Crystal; Symmetry; Case; Functional; Remark; Result; experiment
YbMn2Ga2; I4/mmm; -; DFT-PBEsol; not the ground state; volume per atom 16.7 Å3/atom; -
YHf2Al4; I4/mmm; +1.6% biaxial strain in the (001) plane, other dimensions held; vdW-DF-C09; -; DOS near EF (about ±0.2 eV) 0.821 states/eV per atom; -
Zr8W; I4/mmm; -; DFT-HSE06; -; volume per atom 22.3 Å3/atom; -
SnGe2SiSe8; P-4; +1% biaxial strain in the (100) plane, other dimensions held; DFT-PBEsol; -; "energy difference ΔE with respect to the unstrained lattice 0.786 meV per atom; mean in-plane normal stress in the tension-positive convention 0.502 GPa"; -
CaCoS2O8; C2/m; -0.5% uniaxial strain along [100]; DFT-HSE06; -; volume per atom 12.5 Å3/atom; -
calcium nickel nitride (CaNiN); P42/mmc; -; DFT-r2SCAN; -; "a-axis length 3.524 Å; unit-cell edge length c 7.050 Å; theoretical density 4.277 g/cm³; average nearest-neighbor distance 2.006 Å"; a = 3.581, c = 7.01 Å
Ta2Ge; I4/mmm; on the lattice of Ta2Sn; PET-OMat-S (machine-learned potential); -; incompressibility 111 GPa; -
TaTiMoPd; P4mm; +1.5% shear strain between [100] and [001]; DFT-r2SCAN; -; "DOS near EF (about ±0.2 eV) 0.726 states/eV per atom; average vF 3.623 10⁵ m/s; energy difference ΔE with respect to the unstrained lattice 0.609 meV per atom; shear stress σs 0.811 GPa"; -